{"formula": "HgCdSnSe4", "sg": "#82", "xc": "r²SCAN+rVV10", "m_n* parallel to the (001) plane [m₀]": 0.11, "c-axis electron effective mass [m₀]": 0.13}
{"formula": "Cu2CdF8", "sg": "#97", "xc": "r2SCAN meta-GGA", "m_n* parallel to the (001) plane [m₀]": 9.7, "c-axis electron effective mass [m₀]": 2.2}
{"formula": "KSb3O4Br2", "sg": "#38", "xc": "r2SCAN meta-GGA", "electron m* (∥ a) [m₀]": 0.42, "electron effective mass along b [m₀]": 0.43, "c-axis electron effective mass [m₀]": 5.6}
{"formula": "LiVO(PO4)", "sg": "#62", "xc": "r²SCAN+U", "electron effective mass along b [m₀]": 1.5, "electron m* (∥ a) [m₀]": 1.9}